Compound	Space group	Method	Remark	Average electron effective mass [m₀]
Ca$_{2}$OS	No. 166	optB88-vdW	-	0.49
Ca$_{4}$TeSeF$_{4}$	No. 65	r2SCAN	doubtful	1.38
NaAuPbSe$_{2}$	No. 13	r2SCAN	-	0.32
SrPb$_{2}$Te$_{3}$	No. 164	HSE06	-	0.19